Simulation summary

Formula, System, Functional, Remark, Quadrupole coupling C_Q of ¹⁷O [MHz], Field-gradient asymmetry η
amorphous InGaZnO4 with a low mass density of 4.75 g cm⁻³, "O atom (bonded to 1 In and 2 Zn; 2.90 Å from the defect) at an O vacancy holding one H (charge -1; as H on metal; the missing O was bonded to 1 Ga and 3 Zn; nearest metals Ga at 1.7 Å, Zn at 1.8 Å, Zn at 2.1 Å, Ga at 3.7 Å and In at 3.7 Å)", r²SCAN, "such values missed their lab check; a learned potential made the glass; it may ionize in a larger cell; metals trap two of the electrons, and in HSE06 such forms are almost never as stable as charge +1", 4.90, 0.69